amorphous InGaZnO₄ generated with a cooling rate of 270 K/ps, Zn atom (with a share of the trapped electrons; neighbours O at 1.91, 2.00 and 2.36 Å; nearest metal Zn at 2.50 Å; 1.67 Å from the defect) at an O vacancy holding one H (charge -1; as H on metal; the missing O was bonded to 1 In, 1 Ga and 2 Zn; nearest metals Zn at 1.7 Å, Zn at 1.8 Å, Ga at 1.8 Å, In at 2.6 Å and Zn at 3.3 Å) | HSE06 ΔSCF on r2SCAN geometries (remark: not checked against measurements; a learned potential made the glass; it may ionize in a larger cell; metals trap two of the electrons, and in HSE06 such forms are almost never as stable as charge +1; without the cell's charged background, about 0.2 eV higher per unit of positive charge) | core-level Zn 2p binding-energy shift (relative to its element's mean in the defect-free film) -0.41 eV
amorphous oxide with a metal composition of In:Ga:Zn = 1:1:2, Zn atom (neighbours O at 1.93, 1.94, 1.96 and 2.11 Å; nearest metal Ga at 2.89 Å), defect-free, melt-quenched sample 4 | HSE06 ΔSCF on r2SCAN geometries (remark: not checked against measurements; a learned potential made the glass) | core-level Zn 2p binding-energy shift (relative to its element's mean in the defect-free film) -0.38 eV
amorphous In-Ga-Zn oxide (In:Ga:Zn = 1:1:4), Zn atom (neighbours O at 1.97, 1.98 and 2.02 Å; H at 1.63 Å; nearest metal Zn at 2.63 Å; 1.63 Å from the defect) at an O vacancy holding two H (charge 0; as two H on metals; the missing O was bonded to 1 In and 3 Zn; nearest metals Zn at 1.9 Å, Zn at 2.1 Å, Zn at 2.3 Å, In at 2.6 Å and Zn at 3.1 Å) | r2SCAN ΔSCF (remark: not checked against measurements; a learned potential made the glass) | core-level Zn 2p binding-energy shift (relative to its element's mean in the defect-free film) 0.32 eV
amorphous In-Ga-Zn oxide (In:Ga:Zn = 2:2:1), Zn atom (neighbours O at 1.98, 1.99, 2.01, 2.06 and 2.27 Å; nearest metal Ga at 2.72 Å), defect-free, quenched sample 4 | LAK ΔSCF on r2SCAN geometries (remark: not checked against measurements; a learned potential made the glass) | core-level Zn 2p binding-energy shift (relative to its element's mean in the defect-free film) -0.31 eV
amorphous Ga-Zn oxide (Ga:Zn = 1:5), Zn atom (with a share of the trapped electrons; neighbours O at 1.95, 2.08 and 2.09 Å; nearest metal Zn at 2.49 Å; 1.3 Å from the defect) at an O vacancy (charge 0; the missing O was bonded to 1 Ga and 3 Zn; nearest metals Zn at 1.3 Å, Zn at 1.6 Å, Zn at 1.8 Å, Ga at 2.3 Å and Zn at 3.3 Å) | r2SCAN ΔSCF (remark: not checked against measurements; a learned potential made the glass) | core-level Zn 2p binding-energy shift (relative to its element's mean in the defect-free film) 0.34 eV
amorphous oxide with a metal composition of In:Ga:Zn = 2:1:1, Zn atom (neighbours O at 1.92, 1.94 and 2.22 Å; H at 1.62 Å; nearest metal Ga at 3.29 Å; 1.62 Å from the defect) at interstitial H (charge -1; as H on metal; nearest metals Zn at 1.6 Å, Ga at 1.8 Å, In at 3.0 Å, In at 3.2 Å and Zn at 3.3 Å) | LAK ΔSCF on r2SCAN geometries (remark: not checked against measurements; a learned potential made the glass; usually not the lowest form at this charge; without the cell's charged background, about 0.2 eV higher per unit of positive charge) | core-level Zn 2p binding-energy shift (relative to its element's mean in the defect-free film) -0.16 eV
amorphous oxide with a metal composition of In:Ga:Zn = 3:1:2, Zn atom (neighbours O at 1.86, 1.95, 1.98 and 2.19 Å; nearest metal Zn at 2.85 Å), defect-free, melt-quenched sample 7 | HSE06 ΔSCF on r2SCAN geometries (remark: not checked against measurements; a learned potential made the glass) | core-level Zn 2p binding-energy shift (relative to its element's mean in the defect-free film) -0.13 eV
amorphous oxide with a metal composition of In:Ga:Zn = 1:3:2, Zn atom (neighbours O at 1.87, 1.96, 2.05 and 2.08 Å; nearest metal Ga at 2.79 Å; 2.65 Å from the defect) at interstitial H (charge +1; as a hydroxyl; nearest metals Ga at 2.5 Å, Zn at 2.6 Å, Zn at 2.6 Å, Zn at 2.7 Å and Zn at 2.7 Å) | LAK ΔSCF on r2SCAN geometries (remark: not checked against measurements; a learned potential made the glass; without the cell's charged background, about 0.2 eV higher per unit of positive charge) | core-level Zn 2p binding-energy shift (relative to its element's mean in the defect-free film) 0.30 eV
amorphous oxide with a metal composition of In:Ga:Zn = 4:2:3, Zn atom (neighbours O at 1.91, 1.92, 2.02 and 2.02 Å; nearest metal In at 2.88 Å), defect-free, melt-quenched sample 1 | HSE06 ΔSCF on r2SCAN geometries (remark: not checked against measurements; a learned potential made the glass) | core-level Zn 2p binding-energy shift (relative to its element's mean in the defect-free film) 0.15 eV
amorphous Al₂O₃/amorphous InGaZn₄O₇ heterostructure, Zn atom (bonded to 4 O at 1.89 to 2.07 Å and 1 Zn at 2.70 Å; 3.2 Å from the defect's centre; 4.4 Å into the amorphous InGaZn4O7 from the interface) at C on O's site with added H (charge +3; 1.8 Å into the amorphous InGaZn4O7 from the interface) in a stack | PBEsol ΔSCF on HSE06 geometries (remark: atoms' shifts narrowly missed their lab check; one small model of the interface; includes a wider rearrangement of the stack; a lower structure may be missing) | core-level Zn 2p binding-energy shift (relative to the mean line inside the amorphous InGaZn4O7 without the defect) 0.81 eV | initial-state part of the Zn 2p shift (relative to the mean line inside the amorphous InGaZn4O7 without the defect) 1.00 eV | final-state (screening) part of the Zn 2p shift (relative to the mean line inside the amorphous InGaZn4O7 without the defect) -0.19 eV
amorphous In-Ga-Zn oxide (In:Ga:Zn = 5:1:6), Zn atom (neighbours O at 1.91, 1.93, 1.97 and 2.33 Å; nearest metal Zn at 2.84 Å; 2.9 Å from the defect) at interstitial H (charge +1; as a hydroxyl; nearest metals Zn at 2.6 Å, In at 2.7 Å, In at 2.7 Å, In at 2.9 Å and Zn at 2.9 Å) | r2SCAN ΔSCF (remark: not checked against measurements; a learned potential made the glass; without the cell's charged background, about 0.2 eV higher per unit of positive charge) | core-level Zn 2p binding-energy shift (relative to its element's mean in the defect-free film) 0.15 eV
a-InZnO (In:Zn = 1:3), Zn atom (neighbours O at 1.93, 1.95 and 2.07 Å; H at 1.77 Å; nearest metal Zn at 2.96 Å; 1.77 Å from the defect) at an O vacancy holding one H (charge +1; as H on metal; the missing O was bonded to 3 In and 1 Zn; nearest metals Zn at 2.0 Å, In at 2.1 Å, In at 2.2 Å, In at 2.7 Å and Zn at 2.8 Å) | LAK ΔSCF on r2SCAN geometries (remark: not checked against measurements; a learned potential made the glass; without the cell's charged background, about 0.2 eV higher per unit of positive charge) | core-level Zn 2p binding-energy shift (relative to its element's mean in the defect-free film) 0.18 eV
amorphous In-Ga-Zn oxide (In:Ga:Zn = 4:1:1), Zn atom (neighbours O at 1.90, 1.96, 2.02 and 2.08 Å; nearest metal Ga at 2.93 Å; 3.48 Å from the defect) at interstitial H (charge +1; as a hydroxyl; nearest metals Zn at 2.3 Å, In at 2.6 Å, Ga at 2.7 Å, In at 2.7 Å and In at 2.9 Å) | r2SCAN ΔSCF (remark: not checked against measurements; a learned potential made the glass; includes a lasting rearrangement of the glass; without the cell's charged background, about 0.2 eV higher per unit of positive charge) | core-level Zn 2p binding-energy shift (relative to its element's mean in the defect-free film) 0.36 eV
amorphous oxide with a metal composition of In:Ga:Zn = 2:1:2, random atom, no defects introduced | LAK ΔSCF on r2SCAN geometries (remark: not checked against measurements; a learned potential made the glass) | core-level Zn 2p binding-energy shift (relative to its element's mean in the defect-free film, lowest of 8 sites) -0.24 eV | core-level Zn 2p binding-energy shift (relative to its element's mean in the defect-free film, highest of 8 sites) 0.46 eV | scatter (1σ) of the core-level Zn 2p binding-energy shift (over 8 sites) 0.23 eV | core-level Zn 2p binding-energy shift (relative to its element's mean in the defect-free film, mean over the 5 sites where it's bonded to 4 O) 0.00 eV | core-level Zn 2p binding-energy shift (relative to its element's mean in the defect-free film, mean over the 3 sites where it's bonded to 5 O) 0.05 eV
wurtzite ZnO (P6₃mc), V(O)–In(Zn) pair, charge +1, atom: Zn with 3 O at 1.94 to 1.96 Å, 2.0 Å from the defect | PBEsol ΔSCF on r2SCAN geometries (remark: such values missed their lab check, which had only other elements) | core-level Zn 2p binding-energy shift (relative to the perfect crystal) 0.86 eV
amorphous oxide with a metal composition of In:Ga:Zn = 2:3:1, Zn atom (neighbours O at 1.94, 1.94 and 1.98 Å; H at 1.62 Å; nearest metal Zn at 2.88 Å; 1.62 Å from the defect) at interstitial H (charge -1; as H on metal; nearest metals Zn at 1.6 Å, Ga at 1.9 Å, Zn at 2.3 Å, Ga at 2.8 Å and Ga at 3.0 Å) | LAK ΔSCF on r2SCAN geometries (remark: not checked against measurements; a learned potential made the glass; usually not the lowest form at this charge; without the cell's charged background, about 0.2 eV higher per unit of positive charge) | core-level Zn 2p binding-energy shift (relative to its element's mean in the defect-free film) -0.13 eV
amorphous In-Zn oxide (In:Zn = 1:2), Zn atom (neighbours O at 2.04, 2.07, 2.23, 2.29 and 2.39 Å; H at 1.71 Å; nearest metal Zn at 2.74 Å; 1.71 Å from the defect) at an O vacancy holding two H (charge 0; as two H on metals; the missing O was bonded to 2 In and 2 Zn; nearest metals Zn at 1.9 Å, In at 2.1 Å, In at 2.2 Å, Zn at 3.0 Å and Zn at 3.3 Å) | LAK ΔSCF on r2SCAN geometries (remark: not checked against measurements; a learned potential made the glass) | core-level Zn 2p binding-energy shift (relative to its element's mean in the defect-free film) -0.24 eV
a-GaZnO (Ga:Zn = 1:1), Zn atom (with a share of the trapped electrons; neighbours O at 2.01, 2.20 and 2.27 Å; nearest metal Zn at 2.49 Å; 2.59 Å from the defect) at interstitial H (charge -1; as a hydroxyl; nearest metals Zn at 2.5 Å, Ga at 2.6 Å, Zn at 2.6 Å, Zn at 2.6 Å and Zn at 2.6 Å) | HSE06 ΔSCF on r2SCAN geometries (remark: not checked against measurements; a learned potential made the glass; it may ionize in a larger cell; metals trap two of the electrons, and in HSE06 such forms are almost never as stable as charge +1; includes a lasting rearrangement of the glass; without the cell's charged background, about 0.2 eV higher per unit of positive charge) | core-level Zn 2p binding-energy shift (relative to its element's mean in the defect-free film) -0.42 eV
a-InZnO (In:Zn = 1:5), Zn atom (neighbours O at 1.95, 1.97 and 2.15 Å; H at 1.61 Å; nearest metal Zn at 2.68 Å; 1.61 Å from the defect) at interstitial H (charge -1; as H on metal; nearest metals Zn at 1.6 Å, Zn at 1.7 Å, Zn at 2.7 Å, Zn at 2.8 Å and In at 2.8 Å) | HSE06 ΔSCF on r2SCAN geometries (remark: not checked against measurements; a learned potential made the glass; usually not the lowest form at this charge; without the cell's charged background, about 0.2 eV higher per unit of positive charge) | core-level Zn 2p binding-energy shift (relative to its element's mean in the defect-free film) 0.13 eV
amorphous SiO₂/amorphous InGaZnO₄ heterostructure, Zn atom (bonded to 4 O at 1.94 to 2.00 Å; 4.1 Å from the defect's centre; 3.1 Å into the amorphous InGaZnO4 from the interface) at a Ga vacancy with added H (charge -2; 2.9 Å into the amorphous InGaZnO4 from the interface) in a stack | PBEsol ΔSCF on HSE06 geometries (remark: atoms' shifts narrowly missed their lab check; one small model of the interface; includes a wider rearrangement of the stack) | core-level Zn 2p binding-energy shift (relative to the same atom without the defect) -0.72 eV | initial-state part of the Zn 2p shift (relative to the same atom without the defect) -0.70 eV | final-state (screening) part of the Zn 2p shift (relative to the same atom without the defect) -0.02 eV
amorphous oxide with a metal composition of In:Ga:Zn = 1:3:6, Zn atom (with a share of the trapped electrons; neighbours O at 1.99, 2.13 and 2.22 Å; nearest metal Zn at 2.51 Å; 2.69 Å from the defect) at interstitial H (charge -1; as a hydroxyl; nearest metals Zn at 2.5 Å, Zn at 2.6 Å, Zn at 2.7 Å, Ga at 2.8 Å and Ga at 2.8 Å) | r2SCAN ΔSCF (remark: not checked against measurements; a learned potential made the glass; metals trap two of the electrons, and in HSE06 such forms are almost never as stable as charge +1; without the cell's charged background, about 0.2 eV higher per unit of positive charge) | core-level Zn 2p binding-energy shift (relative to its element's mean in the defect-free film) 0.42 eV
a-GaZnO (Ga:Zn = 2:1), Zn atom (with a share of the trapped electrons; neighbours O at 1.94 and 2.04 Å; nearest metal Zn at 2.33 Å; 2.61 Å from the defect) at interstitial H (charge -1; as a hydroxyl; nearest metals Zn at 2.4 Å, Zn at 2.5 Å, Zn at 2.6 Å, Zn at 2.8 Å and Ga at 2.8 Å) | HSE06 ΔSCF on r2SCAN geometries (remark: not checked against measurements; a learned potential made the glass; metals trap two of the electrons, and in HSE06 such forms are almost never as stable as charge +1; includes a lasting rearrangement of the glass; without the cell's charged background, about 0.2 eV higher per unit of positive charge) | core-level Zn 2p binding-energy shift (relative to its element's mean in the defect-free film) -0.36 eV
amorphous HfO2 on amorphous InGa3Zn2O8, Zn atom (bonded to 5 O at 1.96 to 2.20 Å; 2.7 Å into the amorphous InGa3Zn2O8 from the interface) in a stack | PBEsol ΔSCF on HSE06 geometries (remark: atoms' shifts narrowly missed their lab check; one small model of the interface) | core-level Zn 2p binding-energy shift (relative to the mean line inside the amorphous InGa3Zn2O8) -0.15 eV | initial-state part of the Zn 2p shift (relative to the mean line inside the amorphous InGa3Zn2O8) -0.26 eV | final-state (screening) part of the Zn 2p shift (relative to the mean line inside the amorphous InGa3Zn2O8) 0.11 eV